crystal & space group & method & calculated band gap [eV] \\
\hline
Pb2Ge2STe3 & R3m & DFT-PBEsol & 0.49 \\